First-principles data

crystal & symmetry & system & functional & remark & result \\
\hline
Cu3Cl2Br & I4/mmm & - & PET-OMAD-S (machine-learned potential) & - & lowest optical phonon at the zone centre (negative if imaginary) -79.32 cm⁻¹ \\
rutile (TiO2) & - & +2% [100] uniaxial strain & DFT-PBEsol & doubtful & lowest optical phonon at the zone centre (negative if imaginary) 75.58 cm⁻¹ \\
Al4P3As & I-42m & - & DFT-PBEsol & - & lowest optical phonon at the zone centre (negative if imaginary) 119.5 cm⁻¹; mean electronic relative permittivity 8.618; long-wavelength refractive index (mean over directions) 2.936 \\
KLaRu2O6 & Amm2 & +3.6% biaxial strain in the (001) plane, other dimensions held & MACE-MPA-0 (machine-learned potential) & - & lowest optical phonon at the zone centre (negative if imaginary) 75.43 cm⁻¹ \\